Calculated properties

Cr3C2 in Cmcm, +3% biaxial strain in the (001) plane, other dimensions held | PET-MAD-S 1.6 (machine-learned potential) | energy relative to the unstrained cell: 30.96 meV/atom | mean in-plane stress, positive in tension: 17.62 GPa
Mg2O3Zn in I4/mmm, tetragonal, +1% (100) biaxial strain, out-of-plane dimension fixed | rigid-ion Morse (force field) | energy relative to the unstrained cell: 2.364 meV/atom | mean in-plane stress, positive in tension: 3.961 GPa
BaSr3O8 in Fmmm, -3% uniaxial strain along [001], other dimensions held | DFT-PBEsol | energy relative to the unstrained cell: 10.61 meV/atom | uniaxial stress, positive in tension: -7.306 GPa
Cl6CrRbV in P-31c, trigonal, +1.5% isotropic strain within the (0001) plane | MACE-MPA-0 (machine-learned potential) | energy relative to the unstrained cell: 1.954 meV/atom | mean in-plane stress, positive in tension: 0.711 GPa
Ti2Fe2Rh2GaAl in P-4m2, +2.25% shear strain between [100] and [001] | DFT-PBEsol | energy relative to the unstrained cell: 2.455 meV/atom | shear stress: 2.725 GPa
Ba5Ga5Sn in P-6m2, hexagonal, +3.6% isotropic strain within the (0001) plane | DFT (r2SCAN) (remark: doubtful) | energy relative to the unstrained cell: 7.257 meV/atom
In5N4P in R3m, +2% uniaxial strain along [11-20] | GFN1-xTB (tight binding) | energy relative to the unstrained cell: 1.700 meV/atom | uniaxial stress, positive in tension: 1.466 GPa
AlGa4InP6 in Pmm2, orthorhombic, +1% [001] uniaxial strain | GFN1-xTB (tight binding) | energy relative to the unstrained cell: 0.487 meV/atom | uniaxial stress, positive in tension: 0.690 GPa
LuBiO2 in R-3m, +1.5% uniaxial strain along [0001], other dimensions held | SevenNet-l3i5 (machine-learned potential) | energy relative to the unstrained cell: 3.113 meV/atom | uniaxial stress, positive in tension: 3.757 GPa
CrInPt2 in P4/mmm, tetragonal, +2.4% isotropic strain within the (001) plane | MACE-MPA-0 (machine-learned potential) | energy relative to the unstrained cell: 7.249 meV/atom | mean in-plane stress, positive in tension: 2.715 GPa
SrPbMo2O8 in I-4, -1.6% uniaxial strain along [001] | MACE-MPA-0 (machine-learned potential) | energy relative to the unstrained cell: 0.798 meV/atom | uniaxial stress, positive in tension: -1.017 GPa
CuFe2ScZr2 in I4mm, tetragonal, +2.4% isotropic strain within the (110) plane | PET-OMAD-S (machine-learned potential) | energy relative to the unstrained cell: 12.35 meV/atom | mean in-plane stress, positive in tension: 5.204 GPa
HgNaSe in C2/m, monoclinic, +2% strain along [001], no Poisson relaxation | MACE-MPA-0 (machine-learned potential) | energy relative to the unstrained cell: 0.663 meV/atom | uniaxial stress, positive in tension: 0.314 GPa
GePdTi in Pnma, orthorhombic, +1% [001] uniaxial strain | MACE-MPA-0 (machine-learned potential) | energy relative to the unstrained cell: 0.829 meV/atom | uniaxial stress, positive in tension: 1.665 GPa
BGa3InP5 in R3m, rhombohedral, -2.25% isotropic strain within the (11-20) plane | DFT-PBEsol | energy relative to the unstrained cell: 11.72 meV/atom | mean in-plane stress, positive in tension: -4.337 GPa
Cu7PtAu in Imm2, +0.8% biaxial strain in the (100) plane | EAM (force field) | energy relative to the unstrained cell: 0.764 meV/atom | mean in-plane stress, positive in tension: 1.217 GPa
Cd4S2SeTe in P3m1, trigonal, -1% [0001] uniaxial strain | DFT-PBEsol | energy relative to the unstrained cell: 0.552 meV/atom | uniaxial stress, positive in tension: -0.568 GPa
α-PbO2-type SnO2 in Pbcn, -4.5% biaxial strain in the (100) plane | PET-OMAD-S+D3(BJ) (machine-learned potential) | energy relative to the unstrained cell: 33.84 meV/atom | mean in-plane stress, positive in tension: -10.63 GPa
TiCu2Al in Fm-3m, +2.4% biaxial strain in the (111) plane, other dimensions held | MACE-MPA-0 (machine-learned potential) | energy relative to the unstrained cell: 16.34 meV/atom | mean in-plane stress, positive in tension: 7.460 GPa
Ca2InPt2 in C2/c, monoclinic, +1% isotropic strain within the (100) plane | SevenNet-0 (machine-learned potential) | energy relative to the unstrained cell: 0.845 meV/atom | mean in-plane stress, positive in tension: 0.562 GPa
Bi4SSeTe4 in R3m, +2% uniaxial strain along [11-20], other dimensions held | rev-vdW-DF2 | energy relative to the unstrained cell: 2.835 meV/atom | uniaxial stress, positive in tension: 1.414 GPa
L12 Co3Ti, +1.5% [111] uniaxial strain | PET-OMat-S (machine-learned potential) | energy relative to the unstrained cell: 2.485 meV/atom | uniaxial stress, positive in tension: 4.626 GPa
NiPt3Si8 in Pm-3m, cubic, -1.2% isotropic strain within the (110) plane | DFT (r2SCAN) (remark: doubtful) | energy relative to the unstrained cell: 2.186 meV/atom
RbSe2Yb in R-3m, rhombohedral, +1% (0001) biaxial strain, out-of-plane dimension fixed | DFT (r2SCAN) (remark: 4f levels left out) | energy relative to the unstrained cell: 1.845 meV/atom
Mg3Nb6O11 in P-3m1, trigonal, +1.5% isotropic strain within the (10-10) plane | DFT (r2SCAN) | energy relative to the unstrained cell: 5.649 meV/atom | mean in-plane stress, positive in tension: 5.313 GPa
Ba4I2PbSe in P2/m, monoclinic, -4.5% isotropic strain within the (001) plane | PET-OMat-S+D3(BJ) (machine-learned potential) | energy relative to the unstrained cell: 16.46 meV/atom | mean in-plane stress, positive in tension: -1.412 GPa
C3SiTi8 in R-3m, rhombohedral, +1.2% isotropic strain within the (10-10) plane | PET-OMat-S (machine-learned potential) | energy relative to the unstrained cell: 2.096 meV/atom | mean in-plane stress, positive in tension: 1.817 GPa
Pb3Se2SnTe2 in P4/mmm, tetragonal, -0.75% [110] uniaxial strain | MS1 | energy relative to the unstrained cell: 0.752 meV/atom | uniaxial stress, positive in tension: -0.981 GPa
CsH2Rb in P4/mmm, tetragonal, +1.2% isotropic strain within the (110) plane | PBEsol+D3(BJ) | energy relative to the unstrained cell: 0.827 meV/atom | mean in-plane stress, positive in tension: 0.458 GPa
Pt6AgAu in P4/mmm, +3% biaxial strain in the (001) plane, other dimensions held | PET-OMat-S (machine-learned potential) | energy relative to the unstrained cell: 34.56 meV/atom | mean in-plane stress, positive in tension: 10.61 GPa
Ga6InP7 in I-4m2, tetragonal, +2% isotropic strain within the (110) plane | PET-OMat-S (machine-learned potential) | energy relative to the unstrained cell: 6.196 meV/atom | mean in-plane stress, positive in tension: 2.258 GPa
CLu4O3 in Cmmm, orthorhombic, -4.5% (001) biaxial strain, out-of-plane dimension fixed | MACE-MPA-0 (machine-learned potential) | energy relative to the unstrained cell: 79.69 meV/atom | mean in-plane stress, positive in tension: -24.85 GPa